Calculated properties

r2SCAN+U run on calcite-type VBO3 (R-3c) finished: frequency of the lowest-lying optic mode at the zone centre = 249 cm-1
r2SCAN run on Ti4SiN3 (P63/mmc) finished: ρ = 4.99 g/cm^3, energy above the lowest-energy combination of other phases = 32 meV atom⁻¹, crystal binding energy relative to isolated atoms = 6.34 eV per atom, density of states at the Fermi energy = 0.44 per eV per atom
r2SCAN+rVV10 run on intermetallic BaIn3Sn2 (P-3m1) finished: ρ = 6.77 g/cm^3, energy above the lowest-energy combination of other phases = 33 meV atom⁻¹, crystal binding energy relative to isolated atoms = 3.23 eV per atom, density of states at the Fermi energy = 0.38 per eV per atom
r2SCAN+rVV10 run on Mg3SeS2 (P-3m1) finished: ρ = 3.26 g/cm^3, energy above the lowest-energy combination of other phases = 12 meV atom⁻¹, crystal binding energy relative to isolated atoms = 3.99 eV per atom
Boltzmann equation in r2SCAN run on molybdenum oxide (Mo2O3) (R-3c) (remark: without scattering by electrons) finished: highest-to-lowest directional ratio of lattice thermal conductivity κl at room temperature obtained by solving the BTE with r2SCAN force constants = 1.41, 300 K lattice thermal conductivity (LTC) in the lowest-κ direction from r2SCAN Boltzmann transport calculations = 34.46 W m⁻¹ K⁻¹, isotropic average of the lattice thermal conductivity at room temperature at the r2SCAN level = 39.12 W m⁻¹ K⁻¹
r2SCAN run on vanadium technetium boride (V3TcB4) (Pmm2) finished: shear modulus μ = 227 GPa, Young's modulus = 545 GPa
r2SCAN+DMFT at 600 K with a fixed double counting run on tetragonal Mn2B finished: change in resistivity ρ on lowering the assumed scattering rate from Γ to Γ/10 = 65 %
r2SCAN run on silver cadmium indium sulfide (AgCd3InS5) (P1), (001) facet finished: specific surface energy = 0.43 J/m²
HSE06, with r2SCAN's spin-orbit correction run on lanthanum platinum iodide (LaPtI) (P213), wavelength: 530, thickness: 600, diameter: 10, bias: 0.5, gap: HSE06, bands: semilocal finished: theoretical photodiode band gap = 2.29 eV
rev-vdW-DF2 run on strontium oxide (SrO3) (P-421m) finished: total magnetic moment per atom = 0.00 μ_B/atom
r2SCAN+rVV10 run on Cs2SbBr5 (Pnma) finished: ρ = 4.29 g/cm^3, energy above the lowest-energy combination of other phases = 10 meV atom⁻¹, crystal binding energy relative to isolated atoms = 2.90 eV per atom
r2SCAN run on ordered Mg0.5Zn0.5Ni3N (Fm-3m) finished: total magnetic moment per atom = 0.00 μ_B/atom
r2SCAN+rVV10 run on ErSiO (R-3m) finished: r2SCAN phonon thermal conductivity in the a direction at room temperature from Boltzmann transport theory = 19.05 W m⁻¹ K⁻¹, b-axis lattice thermal conductivity at room temperature from the Boltzmann transport equation with r2SCAN = 19.05 W m⁻¹ K⁻¹, κL,c(300 K) from DFT (r2SCAN) + phonon BTE = 8.15 W m⁻¹ K⁻¹, κ-weighted median phonon MFP (r2SCAN, BTE, 300 K) = 66.9 nm, r2SCAN-BTE orientationally averaged lattice thermal conductivity at room temperature in the isotopically pure limit = 15.65 W m⁻¹ K⁻¹, relative weight of four-phonon processes in the scattering of heat-conducting phonons at room temperature (r2SCAN Boltzmann transport) = 3.5 %
r2SCAN run on potassium zinc tin telluride (K2ZnSnTe4) (I-42m) finished: bulk modulus K = 20 GPa
r2SCAN run on suanite (Mg2B2O5) finished: ρ = 2.92 g/cm^3, energy above the lowest-energy combination of other phases = -17 meV atom⁻¹, crystal binding energy relative to isolated atoms = 6.18 eV per atom; vs measured: density 2.91 g/cm³ (suanite, calculated from X-ray cell)
r2SCAN run on ordered BaZr0.75Ti0.25O3 (P4/mmm), (001) facet finished: specific surface energy = 1.06 J/m²
r2SCAN+rVV10 run on beta-TeO3 finished: bulk modulus K = 119 GPa
PBEsol run on TiNb4Mo3 (P4/mmm) finished: phonon-limited electrical resistivity at room temperature in the lowest-resistivity direction = 13.49 μΩ cm, ratio of the largest to the smallest principal resistivity = 1.84, phonon-limited electrical resistivity at 77 K from the Ziman formula = 2.24 μΩ cm, relative temperature coefficient of the electron-phonon resistivity, d(ln ρ)/dT, at room temperature = 0.368 % per K, Drude transport lifetime τtr at room temperature = 6.9 fs, PBEsol plasma energy = 6.67 eV
Boltzmann equation in the hybrid HSE06 run on ilmenite CdTiO3 (R-3) finished: coherence (tunnelling) conductivity normalised to total κL at room temperature (HSE06 + BTE) = 8.15 %, ratio of maximum to minimum directional lattice thermal conductivity at room temperature from the Boltzmann transport equation with HSE06 = 1.20, lowest principal lattice thermal conductivity (LTC) at room temperature from an HSE06 phonon BTE calculation = 4.94 W m⁻¹ K⁻¹, average phonon linewidth-to-frequency ratio at room temperature from the Boltzmann transport equation with HSE06 = 3.16 %, HSE06 lattice thermal conductivity κ_lat at room temperature, averaged over x, y and z = 5.59 W m⁻¹ K⁻¹
r2SCAN run on sodium boride (NaB6) (Pm-3m) finished: shear modulus μ = 88 GPa, Young's modulus = 218 GPa
r2SCAN run on ordered Mg0.5Cd0.5O (Pna21), temperature: 300 finished: highest principal lattice thermal conductivity (LTC) at room temperature from an r2SCAN phonon BTE calculation = 12.00 W m⁻¹ K⁻¹, r2SCAN-BTE orientationally averaged lattice thermal conductivity at room temperature in the isotopically pure limit = 11.77 W m⁻¹ K⁻¹, relative weight of four-phonon processes in the scattering of heat-conducting phonons at room temperature (r2SCAN Boltzmann transport) = 8.6 %, κ-weighted median phonon MFP (r2SCAN, BTE, 300 K) = 108.7 nm, r2SCAN phonon thermal conductivity in the a direction at room temperature from Boltzmann transport theory = 10.23 W m⁻¹ K⁻¹, b-axis lattice thermal conductivity at room temperature from the Boltzmann transport equation with r2SCAN = 11.52 W m⁻¹ K⁻¹
r2SCAN run on intermetallic NiCu3 (Pm-3m), (211) facet, ISPIN = 1 finished: WF = 4.66 eV
r2SCAN run on Zr5CuSn3 (P63/mcm) finished: rms electron velocity at the Fermi level = 2.62 10⁵ m/s, plasma energy along the a direction = 1.83 eV, plasma frequency along the b axis = 1.83 eV, plasma frequency ωp along c = 3.62 eV
r2SCAN, with independent particles run on Pm2Se5 (Cmcm) finished: extinction coefficient k of the film at 365 nm = 0.91, thin-film refractive index (n) at λ = 365 nm = 2.53
r2SCAN run on Zr4SiN2 (Cmcm) finished: r2SCAN resistivity of a square wire of width 8 nm at room temperature, including any spin-orbit correction = 56.5 μΩ cm, electron Drude lifetime τD at room temperature from r2SCAN, with spin–orbit correction if any = 8.7 fs, electrical resistivity due to phonon scattering at 77 K in the Ziman approximation, using r2SCAN with any correction for spin-orbit interaction = 7.38 μΩ cm, unscreened plasma frequency (r2SCAN, spin-orbit corrected where applicable) = 2.88 eV, (1/ρ)(dρ/dT) of the phonon-limited resistivity at room temperature in r2SCAN with any SOC correction = 0.407 % per K, ratio of the largest to the smallest principal resistivity = 2.80
r2SCAN+rVV10 run on cubic AlN (F-43m) finished: formation enthalpy = -1.65 eV per atom; vs measured: AlN (P63mc): formation enthalpy -318 kJ/mol (298.15 K)
r2SCAN+rVV10 run on LiGaPo2 (I-42d) finished: theoretical Eg = 1.12 eV
r2SCAN run on magnesium aluminum silicide (MgAl2Si2) (P-3m1), (10-12) facet finished: specific surface energy = 0.78 J/m²
r2SCAN run on InGeTe (R-3m) finished: shear modulus μ = 14 GPa, Young's modulus = 34 GPa
r2SCAN run on Sc2O2Se (P-3m1), temperature: 300 finished: highest principal lattice thermal conductivity (LTC) at room temperature from an r2SCAN phonon BTE calculation = 12.70 W m⁻¹ K⁻¹, r2SCAN-BTE orientationally averaged lattice thermal conductivity at room temperature in the isotopically pure limit = 12.52 W m⁻¹ K⁻¹, 4-phonon to total scattering rate ratio τ_4ph⁻¹/τ_tot⁻¹ for heat-carrying modes at room temperature (r2SCAN) = 4.81 %, κ-weighted median phonon MFP (r2SCAN, BTE, 300 K) = 29.7 nm, r2SCAN phonon thermal conductivity in the a direction at room temperature from Boltzmann transport theory = 12.70 W m⁻¹ K⁻¹, b-axis lattice thermal conductivity at room temperature from the Boltzmann transport equation with r2SCAN = 12.70 W m⁻¹ K⁻¹
r2SCAN run on scandium iron silicide (ScFe2Si2) (Pbcm) finished: ρ = 5.37 g/cm^3, energy above the lowest-energy combination of other phases = -45 meV atom⁻¹, crystal binding energy relative to isolated atoms = 5.11 eV per atom
HSE06 run on tetragonal TlInSe2 (I4/mcm) finished: theoretical minimum direct band gap = 1.10 eV; vs measured: smallest direct gap 1.36 eV (TlSe type, single crystal, forbidden direct transition, extrapolated to zero pressure, optical absorption)